SnTiO4 (I41md, no. 109); HSE06; electron effective mass: 0.96 electron masses
GaAl3Mg2S4Se4 (P1, no. 1); r²SCAN; electron effective mass: 0.32 electron masses
CaLiNaBr4 (Cm, no. 8); PBEsol+D3(BJ); electron effective mass: 0.79 electron masses
Sr2SbAsO6 (C2/m, no. 12); PBEsol+D3 (remark: doubtful); electron effective mass: 0.32 electron masses
Si4SeS3 (P1, no. 1); HSE06; electron effective mass: 0.32 electron masses
Cu2SiS3 (Imm2, no. 44); r2SCAN+D4; electron effective mass: 0.40 electron masses
MgHgZn2Se2S2 (Cm); r²SCAN; electron effective mass: 0.15 electron masses
CaOCl (C2/m, no. 12), atomically thin sheet, 1L nanosheet; rVV10 (remark: doubtful); electron effective mass: 0.85 electron masses
AlAgSiSe4 (I-4, no. 82); WC; electron effective mass: 0.19 electron masses
ZrTeS4 (C2/m, no. 12), atomically thin sheet, N = 3 layers; rVV10 (remark: doubtful); electron effective mass: 0.21 electron masses
Sr4Pb4S4TeSe3 (R3m); WC; electron effective mass: 0.22 electron masses
BiAgBaSe3 (P21/m, no. 11); PBEsol; electron effective mass: 0.27 electron masses
Zn2Pd3O8 (C2/m, no. 12); r²SCAN (remark: doubtful); electron effective mass: 1.12 electron masses
GaIn2P2Sb (Cm, no. 8); r2SCAN+SOC (remark: doubtful: the gap is so narrow that the bands may be inverted); electron effective mass: 0.05 electron masses
Zr2S3Se (Pmn21, no. 31); mBEEF; electron effective mass: 0.77 electron masses
GaAlTe5 (I-4, no. 82); r2SCAN+D3(BJ); electron effective mass: 0.44 electron masses
GaCuZnBeSe4 (I-4, no. 82); LDA; electron effective mass: 0.10 electron masses
Ca3SrCdO5 (Cm, no. 8); PBEsol; electron effective mass: 0.40 electron masses
ZrHf3Y3LaO14 (R-3m, no. 166); r²SCAN; electron effective mass: 0.72 electron masses
Ga2TeSe (P63mc, no. 186); HSE06+D3; electron effective mass: 0.15 electron masses
Sr3Al2O6 (I4/mmm); TASK; electron effective mass: 1.18 electron masses
SnCu2Cl6 (R3, no. 146), atomically thin sheet, N = 2 layers; r2SCAN+D3(BJ); electron effective mass: 0.48 electron masses
Cs2Bi2O5 (P1); PBEsol+D3(BJ); electron effective mass: 1.53 electron masses
Al4Ga6As3NP6 (C2, no. 5); PBEsol (remark: doubtful); electron effective mass: 0.35 electron masses
RbCsH2Br2Cl2 (C2, no. 5); r²SCAN; electron effective mass: 0.40 electron masses
Hg2MgTe3 (Imm2, no. 44); HLE16; electron effective mass: 0.09 electron masses
Sb2Se3 (P21/c, no. 14); TM; electron effective mass: 0.28 electron masses; vs measured: Sb2Se3 (Pnma): electron mass = 2.2 m_e
RbLiSnCl6 (P312); HSE12; electron effective mass: 0.95 electron masses
InGa3P3As (Pm); r²SCAN; electron effective mass: 0.12 electron masses
BiSr8Sb2AsBr4 (Pm, no. 6); vdW-DF-cx; electron effective mass: 0.21 electron masses
Zn3HgSe4 (P3m1, no. 156); r²SCAN; electron effective mass: 0.09 electron masses
SnScSbTe4 (Cm, no. 8); rev-vdW-DF2 (remark: doubtful); electron effective mass: 1.08 electron masses